First-principles data

| Formula | Space group | System | Method | Remark | Result |
|---|---|---|---|---|---|
| MgHf3N4 | Pm-3m | (100) surface, ending in MgHfN2 over Hf2N2 | r2SCAN | - | workfunction 2.36 eV |
| delta-GaSe | No. 186 | neutral Ga vacancy defect, site 2a at 0 0 0.08, Ga-rich | r2SCAN+rVV10 | - | energy of formation with atoms fixed at their unrelaxed positions 3.91 eV |
| Ga3Ru | No. 136 | Si at the Ga position, site 8j at 0.35 0.35 0.27 | DD-RSH-CAM | further charges may be stable | (+/0) level relative to the valence band maximum 0.58 eV; (+/0) level's depth below the conduction band minimum 0.00 eV |
| LiCuCO3 | P21/c | - | r2SCAN with HSE06 band edges | only lower bounds | p-type pinning level above the valence band edge -0.72 eV; n-type doping limit below the CBM 2.55 eV |
| BaRh2P4O14 | No. 2 | (0 1 -1) facet, outermost layer O (out of RhO), subsurface Rh (out of RhO) and O, from the bulk band edges | HSE06 | - | ionization potential 7.36 eV |
| rock-salt TaC | - | single rhodium impurity atom | r2SCAN | it replaces Ta; with a chemical potential of -1.38 eV for the replaced atom | solution enthalpy referenced to the pure solute element 2.57 eV |
| ZrIn3Sc3Se8 | No. 166 | Sn at the In position | HSE06 | - | (+/0) level relative to the valence band maximum 0.28 eV; (+/0) level's depth below the conduction band minimum 0.01 eV |
| HgMgS2 | No. 156 | S vacancy defect, site 1a at 0 0 0.63, in the growth that favours it most | r2SCAN with HSE06 band edges | - | defect formation energy ΔHD,q (q = +2, EF = EV) -0.84 eV; defect formation energy ΔHD,q (q = +1, EF = EV) 0.61 eV; defect formation energy ΔHD,q (q = 0, EF = EV) 0.85 eV; defect formation energy ΔHD,q (q = -1, EF = EV) 3.11 eV; defect formation energy ΔHD,q (q = -2, EF = EV) 4.92 eV |
| SnSrP | No. 129 | (0 0 1) facet, outermost layer SrP, subsurface Sn | r2SCAN+rVV10 | - | surface energy σ 0.51 J/m^2 |
| Ga7BN8 | No. 8 | interstitial H, in the growth that favours it most | r2SCAN with HSE06 band edges | - | E_form (EF at midgap) 0.96 eV |
| monoclinic HfO2 | - | In at the Hf position adjacent to S at the O position | HSE06 | In_Hf–S_O(+7) may not be converged; In_Hf–S_O(+5) can rearrange into a lower defect; In_Hf–S_O(+5) may not be converged; a level of In_Hf–S_O may be missing | (7+/5+) level relative to the valence band maximum 0.40 eV; (7+/5+) level's depth below the conduction band minimum 5.29 eV |
| Sn8Ba13Si6As22 | No. 121 | Sn vacancy defect | HSE06 | - | (2+/+) level relative to the valence band maximum 0.25 eV; (2+/+) level's depth below the conduction band minimum 0.93 eV; (+/0) level relative to the valence band maximum 0.25 eV; (+/0) level's depth below the conduction band minimum 0.93 eV; (0/2-) level relative to the valence band maximum 0.74 eV; (0/2-) level's depth below the conduction band minimum 0.43 eV |
| stillwellite-type BaBAsO5 | - | (11-20) facet, outermost layer a half layer of O, subsurface BaAs (out of BaBAs), 2 O and 2 B, from the bulk band edges | r2SCAN | - | ionization potential 7.20 eV |
| GaMnLa3S7 | No. 173 | (10-10) facet, outermost layer a half layer of Mn, subsurface S, from the bulk band edges | r2SCAN | - | ionization potential 4.87 eV |
| GaIn3P4 | No. 215 | Sn at the In position | DD-RSH-CAM | - | (+/0) level relative to the valence band maximum 1.62 eV; (+/0) level's depth below the conduction band minimum 0.00 eV |
| Ti3VN4 | Pm-3m | (100) surface, ending in Ti2N2 over TiVN2 | r2SCAN | - | workfunction 2.82 eV |